Calculated properties

## GeCr2VSe6 (space group R3), Pb substituting for Cr (site 2 of 2), 1 in 8
GGA-PBEsol results
density of states within about 0.4 eV of the Fermi level: 0.461 states/eV per atom
spin polarisation near the Fermi level: 62.13 %
net spin moment of the cell: 25.2 μB
largest spin moment on one atom: 2.881 μB